Simulation summary

crystal  system  method  remark  result
hydroxylated monoclinic ZrO2(-111), with 2.3 terminal OH, 2.3 bridging OH and 2.3 H2O per nm²  reaction O-H* + SiH2(NEt2)2 → O-SiH2(NEt2)* + HNEt2 (first ligand exchange), 1.33 nm² cell  r²SCAN+rVV10  the saddle covers only part of the step  Bader net atomic charge on the reacting Si atom, transition state 3.01 e; Bader net atomic charge on the reacting N atom, transition state -1.10 e
amorphous SiO2 with 4.1 OH per nm²  reaction O-SiH2Me* + H2O → O-SiHMe(OH)* + H2 (co-reactant's ligand exchange; following O-H* + SiH3Me → O-SiH2Me* + H2; the grafted Si is bonded to one O of the surface), 1.45 nm² cell  r²SCAN+rVV10  one patch of a glass that a learned potential made; charges from the smooth valence density  Bader atomic charge on the reacting Si centre at the saddle point 2.91 e
4H-SiC(0001), with one H on each top Si atom  etch step (*C)3Si• + CH3F(g) → (*C)3SiF + CH3(g) (the dangling bond taking F from CH3F), 0.98 nm² cell  r²SCAN+rVV10  on the hexagonally stacked one of this polytype's two terraces; charges from the smooth valence density  partial charge (Bader) on the reacting silicon at the transition state 2.43 e; partial charge (Bader) on the reacting carbon at the transition state 0.26 e; partial charge (Bader) on the reacting fluorine at the transition state -0.68 e